Within r2SCAN-D4//ωB97X-D3(BJ), the gas-phase protolysis Ta(NH2)2Cl3 + NH3 → Ta(NH2)3Cl2 + HCl (remark: the same calculation in ωB97M-V missed its lab check on activation energies; the saddle lies below the separated products) is found to have an enthalpic barrier at 298 K from infinitely separated reactants along the singlet reaction path of 24.2 kJ mol⁻¹.

Within r2SCAN-D4//rev-vdW-DF2, solid Gd(hmds)(C10H9)2 (C10H9 has SMILES Cc1cc2cccc[c-]2c1) (molecular crystal, space group P21/c, Z = 4 in the primitive cell) (remark: the same calculation in rev-vdW-DF2 missed its lab check on differences between like compounds) is found to have an energy of sublimation in the static-lattice approximation of 132.0 kJ mol⁻¹, an approximate solid-to-gas enthalpy change at 298 K (static energy change − 2RT) of 127.0 kJ mol⁻¹ and a D4 dispersion correction to the static sublimation energy of 97.7 kJ mol⁻¹.

the aq. reaction producing SiH3(OH) + ZrCl(OH)(OSiH3)2 from HCl + Zr(OH)(OSiH3)3 (purely implicit solvation in pure water, undissociated molecules at 1 M) was studied in ωB97M-V/SMD//B3LYP-D4 (remark: checked against only a few measurements), where its reaction Gibbs energy ΔrG at 25 °C equals -19.4 kJ mol⁻¹ and its electronic energy of reaction equals -25.6 kJ mol⁻¹.

Within BEEF-vdW on rev-vdW-DF2 geometries, an ordered monolayer of the phosphonic acid C6H2F5O3P (R-PO(OH)2 → RPO3H* + H*, R = pentafluorophenyl, H* on a surface anion) on bare monoclinic HfO2(001) (1.9 molecules per nm², 1 per cell) (remark: this kind of calculation missed its lab check; such changes were mostly too negative; the surface may rebuild to a lower form; protons moved, so the layer isn't quite the equation's product; includes a rearrangement of the surface; the reference surface relaxed to a lower form) is found to have a WF shift vs. uncoated substrate (flat-band vacuum-level step) of -1.12 eV.

Within r2SCAN-D4//ωB97X-D3(BJ), the gas-phase dissociative electron attachment e⁻ + SeMe(NiPr2) → Se(NiPr2) + CH3⁻ (remark: not checked against measurements) is found to have a thermochemical threshold at 0 K of 1.99 eV.

Randomly distributed Ru_Rh substitutional defects in Rh in #225 (N_defects/N_sites = 5.8/100) was studied in GGA-PBEsol, where its closest Ru···Ru contact equals 2.61 Å, its minimum Ru–Rh nearest-neighbor distance equals 2.63 Å and its closest Rh···Rh contact equals 2.63 Å.

An ordered monolayer of the phosphonic acid C6H7O3P (R-PO(OH)2 → RPO3H* + H*, R = phenyl, H* on a surface anion) on bare GaN(10-10) (3.04 molecules per nm², 1 per cell) was studied in rev-vdW-DF2 (remark: this kind of calculation missed its lab check; such tilts were far too large; protons moved, so the layer isn't quite the equation's product), where its inclination of the molecular tails to the surface normal equals 22 °.

An O atom (bonded to 1 H at 0.97 Å and 3 Hf at 2.27 to 2.39 Å; bonded to the added H; 2.3 Å into the amorphous HfO2 from the interface) at an O vacancy with added 2 H (charge +4; 0.3 Å into the amorphous HfO2 from the interface) in a stack of a-HfO2 on a-SiO2 was studied in r2SCAN ΔSCF on HSE06 geometries (remark: atoms' shifts narrowly missed their lab check; one small model of the interface; includes a wider rearrangement of the stack; an unsure alignment; the passivant doesn't stay bonded at the defect), where its O 1s binding energy shift relative to the average inside the defect-free amorphous HfO2 equals 2.88 eV.

The reaction Cu(NMe2)2* → Cu vacancy + Cu(NMe2)2(g) at a top Cu atom (originally bonded to 4 Cl) on CuCl2(001) surface (surface unit cell of 1.67 nm²) was studied in RPBE//r2SCAN+rVV10 (remark: not checked against measurements; a lower magnetic state may exist; a state may be metastable; another spin state is close in energy; its electronic state is in doubt), where its desorption energy of the volatile etch product equals -0.18 eV.

Al(C2H5)2Cl adsorbed on Al-terminated Ni2Al3(10-11) was studied in detailed balance with unit sticking on rev-vdW-DF2 (remark: this method missed its lab check on binding energies), where its log10 k_des (s⁻¹) at 200 °C equals -1.9, its log10 k_des (s⁻¹) at 300 °C equals 1.4 and its log10 k_des (s⁻¹) at 400 °C equals 3.7.

Within HSE06 on r2SCAN+rVV10 geometries, tetragonal Hf0.5Zr0.5O2:Y,W (P42/nmc, 6.25% Y and 3.12% W relative to all cations) (zero pressure, one Zr15Hf14Y2WO64 SQS) (remark: not checked against measurements) is found to have a HOMO energy relative to the polar Pca2_1 phase, anion-aligned of -0.13 eV and an anion-aligned conduction band edge, with the polar Pca21 phase's conduction band edge as zero of 0.20 eV.

SiCl4* on CsCl-structured RuSi(110), Ru/Si-terminated, precovered with 12.3 F nm⁻² (0.97 nm² surface supercell) was studied in rev-vdW-DF2 (remark: the surface itself rearranges; the layer rearranges into a lower form than its reference; an adsorbed state may be short-lived; the layer has a lower arrangement that the search missed; may include a further rebuilding of the surface), where its longest Cl–Si bond in the adsorbed species equals 2.04 Å.

2H-WS2 (space group P63/mmc) with Te replacing 1% of the S atoms (3.7×10²⁰ cm⁻³) (neutral dopants periodically arranged in the layered bulk, cell fixed to the undoped r2SCAN+rVV10 one, spin-orbit interaction omitted) was studied in TASK on r2SCAN+rVV10 geometries (remark: the same calculation in HSE06 missed its lab check), where its theoretical dopant-induced band-gap change ΔEg between host-derived band edges equals -0.020 eV.

polar orthorhombic (Pca21) Hf0.25Zr0.75O2 with Ge on 3.12% of the cation sites (stress-free, one quasi-random Zr24Hf7GeO64 cell, uniform polarization reversal with oxygen crossing the cation planes, through Pbcm) was studied in HSE06 on r2SCAN+rVV10 geometries, where its theoretical energy gap (at the transition state) equals 5.23 eV.

The etch step F2(g) → F (on a further H) + F (on the site's neighbour Si), with the surface's C-Si and C-H parted, which frees HF (the first reaction of F2 near the C-Si back bond of (*Si)3CH) on 4H-SiC(000-1) with a monolayer of H (one on each outermost C atom) (0.98 nm² supercell) was studied in HSE06-D3(BJ)//r2SCAN+rVV10 (remark: on the hexagonally stacked one of this polytype's two terraces; the path was followed in a higher electronic state), where its theoretical E_gap (thin slab, incl. surface states, products adsorbed) equals 1.35 eV.

The complex formed by a Ga atom occupying a Hf lattice site and a Ta atom occupying a Hf lattice site in ordered Hf0.5Zr0.5O2 in #7 (polar orthorhombic phase, Hf and Zr in alternate (001) planes, charge +1, spin 1/2, about C1 symmetry, nucleus: Ga with 6 O at 1.97 to 2.05 Å, part of the defect, 2.02 Å from the atom with the most spin) was studied in HSE (remark: a lower, rearranged state exists; the isotropic part lacks core polarization), where its gallium-69 hyperfine parameter along the principal axis of weakest coupling equals -81.1 MHz, its ⁶⁹Ga principal hyperfine coupling constant (second largest in magnitude) equals -83.0 MHz and its ⁶⁹Ga principal hyperfine coupling constant (largest in magnitude) equals -84.4 MHz.

Within transition-state theory on r2SCAN+rVV10, the reaction Si-O + H2S → Si-SH + H-O of one molecule with one Si-O bond in amorphous organosilicate dielectric (SiCOH) containing one -CH3 group per silicon atom (simulated as Si22C22O33H66) (attack at the Si of one SiO3C1 unit, 1.63 Å bond taken as typical, leaving O shared by 2 Si with a bridging angle of 133°) (remark: not checked against measurements; the glass is a bond-switching model; rough, as the saddle's unstable mode wasn't resolved; no tunnelling or back reaction) is found to have a log₁₀ A (pre-exponential factor A in s⁻¹, with zero-point correction, 900 °C) of 11.7.

An O atom (of a hydroxyl; neighbours In at 2.12 Å (which has 5 O), In at 2.14 Å (5 O), In at 2.63 Å (6 O); H at 0.991 Å; 0.99 Å from the defect) at interstitial H (charge +1; as a hydroxyl; nearest metals Ga at 2.6 Å, In at 2.7 Å, In at 2.8 Å, In at 2.9 Å and Zn at 3.3 Å) in amorphous 5:1:6 indium-gallium-zinc oxide was studied in r²SCAN (remark: not checked against measurements; a learned potential made the glass; without the cell's charged background, about 0.2 eV higher per unit of positive charge; with the core hole its sign may differ), where its O 1s binding energy shift in the initial-state approximation, relative to the O mean in the pristine film equals 1.14 eV and its initial-state O 1s core-level shift (CLS) from the same atom's binding energy in the pristine structure equals 1.41 eV.

Within ωB97X-D3(BJ), the transition state of the gas-phase protolysis Pt(MeCp)(CH3)F2 + HF → Pt(MeCp)F3 + CH4 (on the singlet potential energy surface) is found to have a magnitude of the imaginary vibrational frequency of 946 cm-1, a platinum–hydrogen interatomic distance for the additional bond joining the reactants of 1.87 Å, a MBO(Pt–H) for the additional bond between reactants 1 and 2 of 0.13 and a sum of Hirshfeld charges on the atoms of the first reactant of 0.21 e.

Within DD-r2SCAN, the complex formed by a C atom occupying a N lattice site and a Mg atom occupying a Si lattice site in beta-Si3N4 (ground-state configuration in each charge state) (remark: not checked against measurements) is found to have an ε(0/-1) − Ev of 2.22 eV, a d(ET − EV)/dp, 0/-1 level of 1 meV/GPa and a pressure coefficient of EC − ε(0/-1) of 13 meV/GPa.

Within a collision-limit estimate on CCSD(T)//PBE0-D3(BJ), the gas-phase reaction AlH3(py) → AlH3 + pyridine (py: pyridine) (remark: not checked against measurements) is found to have a log10 k∞ (s⁻¹), upper bound, 200 °C of 3.3, a log10 k∞ (s⁻¹), upper bound, 300 °C of 5.7 and a log10 k∞ (s⁻¹), upper bound, 400 °C of 7.4.

Within r2SCAN+rVV10, one Sc atom on free-standing pristine monolayer InSe (where it lands) is found to have a QTAIM charge of Sc of 1.58 e, a Hirshfeld moment on Sc of 0.33 μB, a total magnetic moment of 1 μB, a minimum Sc–Se separation of 2.58 Å and a minimum Sc–In separation of 2.79 Å.

Within ωB97M-V/C-PCM//B3LYP-D4, the aqueous cleavage of the Si-Si bond of SiH2(SiH3)-SiH3 (a cluster model of silicon) by F⁻ (4 further explicit waters, etchant at 1 mol/L, associative path) (remark: this method missed its lab check) is found to have a Gibbs free energy of the reactant complex relative to the separated reactants at 25 °C of 35.5 kJ mol⁻¹, a ΔG_TS1 relative to the sum of the isolated reactants (Si–F bond making, T = 25 °C) of 60.1 kJ mol⁻¹, a Gibbs free energy at 25 °C of adduct intermediate Int1 referenced to the infinitely separated reactants of 47.8 kJ mol⁻¹, a Gibbs energy of the second transition state relative to the separated reactants (Si-O forms and Si-Si breaks, 25 °C) of 104.0 kJ/mol, a Gibbs free energy of the second intermediate (bond cleaved, new group on the central atom) relative to the separated reactants at 25 °C of 78.2 kJ mol⁻¹ and a Gibbs free energy of TS3 (2 H transfers) relative to the separated reactants at 25 °C of 93.9 kJ mol⁻¹.

Within transition-state theory on rev-vdW-DF2//r2SCAN+rVV10, the reaction Br* + H* → HBr(g) (recombinative desorption) at facing atoms of two dimer rows (Ge-Br and Sn-H) on Ge(001)-(2×1), bare except at the reaction site (surface cell area 2.56 nm²) (remark: r2SCAN+rVV10 missed its lab check on barriers; the products lie above the transition state) is found to have a log10[k(300 °C)/s⁻¹] of 6.4, a log10[k(400 °C)/s⁻¹] of 7.4 and a log10[k(500 °C)/s⁻¹] of 8.1.

Within rev-vdW-DF2 on r2SCAN+rVV10 geometries, a single Pt adatom on free-standing pristine monolayer 1H-WSe2 under 4% biaxial tensile strain (remark: not checked against measurements; the top is a crossing of two electronic states; assumes that the spin changes freely) is found to have a ΔE‡ for passage through the sheet from the most stable site of 1.14 eV.

Within PBEsol ΔSCF on r2SCAN+rVV10 geometries, a surface Al atom (bonded to 3 O and H; 0.3 Å above the adsorbate-free surface's top heavy atom) beside intact adsorbed BH3 on bare α-Al2O3(0001) (coverage 0.73 per nm²) (remark: its lab check passed, but had no case like this; its calibration, in a metal, may not carry over) is found to have an EB(Al 2p3/2) (adsorbate-free surface E_vac = 0, calibrated to one experimental line) of 78.83 eV.

An O atom (in C9H24N3O3Zr; bonded to H and O) of the adsorbed product of the step O-Zr(NEtMe)3* + O3 → O-Zr(NEtMe)2(NMeCHMe-OOOH)* (earlier: Zr(NEtMe)4 binds at O-H and loses NEtMe as HNEtMe) on α-cristobalite SiO2(101) with 4.9 single silanols per nm² (coverage 0.61 per nm²) was studied in r2SCAN ΔSCF on r2SCAN+rVV10 geometries (remark: not checked against measurements; the product may have lower forms), where its initial-state O 1s CLS vs O bonded to O in O3(g) equals -0.75 eV.

Within r2SCAN+rVV10, the IrO2/AlN/IrO2 stack in short circuit ((0001)-oriented wurtzite film, O-terminated (101) electrodes) (8 cation planes thick, rutile IrO2 strained to fit the film, single domain, polarized from bottom to top, with one N vacancy in the outermost layer at the bottom interface, one per 50 Å², neutral cell, planes counted from the interface that the polarization points away from) (remark: not checked against measurements; an electrode reconstructed) is found to have an out-of-plane polar cation–anion displacement δz in cation plane 7 of 0.59 Å and an out-of-plane polar cation–anion displacement δz in cation plane 8 of 0.59 Å.

The reaction Al* + 3 F* + CO(g) → Al vacancy + AlF3(CO)(g) at a top Al atom (originally bonded to 6 F) on (01-12) surface of α-AlF3 at its hexacoordinate site (surface unit cell of 1.92 nm²) was studied in r2SCAN+rVV10 (remark: not checked against measurements), where its overall reaction energy per atom removed equals 5.02 eV.

Within r2SCAN with half a core hole, an O atom (neighbours Zn at 1.95 Å (which has 4 O), In at 2.12 Å (6 O), In at 2.14 Å (5 O), In at 2.29 Å (6 O)) in amorphous 1:1:2 indium-gallium-zinc oxide (sample 7, generated by quenching, no defect introduced, smeared by 1 eV, energy axis anchored to the peak position measured for ZnO) (remark: not checked against measurements; a learned potential made the glass) is found to have a σ_peak (O K-edge absorption, 1st of 4 peaks) of 0.84 Mb, an O K-edge XANES peak height (absolute cross section, 2nd of 4 peaks) of 0.91 Mb, a σ_abs at the 3rd of 4 O K-edge peaks of 0.78 Mb and a σ_peak (O K-edge, peak 4 of 4) of 0.83 Mb.

Within r²SCAN, the complex formed by a S atom occupying an As lattice site and a H interstitial in zinc-blende GaAs in #216 (ground-state configuration in each charge state) (remark: the pair may not be bound) is found to have a ΔV_rel (q = +2, EF = EV) of 12.8 Å³, a charge-state +2 relaxation volume, Fermi level pinned to the conduction band edge of 48.3 Å³, a minimum dE_f/dε over defect orientations for biaxial tensile strain in the (001) plane, q = +2, EF at the VBM of -70 meV/%, an upper bound over defect orientations of the formation energy change per unit tensile biaxial strain in the (001) plane, charge +2, Fermi level at VBM of -64 meV/%, a strain derivative of the defect formation energy for uniaxial stress along [110] (tensile strain positive), charge state +2, EF at the VBM, minimum over defect orientations of -47 meV/% and a maximum strain derivative of the defect formation energy over orientations, uniaxial tension along [110], charge state +2, Fermi level at the VBM of -17 meV/%.

Within transition-state theory on r2SCAN+rVV10, the etch step (*Ge)2(*GeH)Ge(SH) + HBr(g) → (*Ge)2(*GeH)GeBr + H2S(g) (HBr replacing SH) on SH/H-terminated Ge(100)-(2×1) (one of each per dimer, all SH on one side of the row) (the Ge atom with initial neighbours S 2.27 Å, Ge 2.45 Å, Ge 2.46 Å, Ge 2.51 Å, cleaving its 2.27 Å bond, 1.28 nm² slab cell) (remark: this method missed its lab check on barriers) is found to have a log base 10 of the number of barrier crossings per second per open site from the gas at 25 °C and 1 Torr of -3.3, a log base 10 of the number of barrier crossings per second per open site from the gas at 250 °C and 1 Torr of -1.0, a log base 10 of the number of barrier crossings per second per open site from the gas at 600 °C and 1 Torr of 0.3, a log base 10 of the per-second reaction rate constant of the adsorbed species at 25 °C of 0.6, a log base 10 of the per-second reaction rate constant of the adsorbed species at 250 °C of 5.7 and a log base 10 of the per-second reaction rate constant of the adsorbed species at 600 °C of 8.3.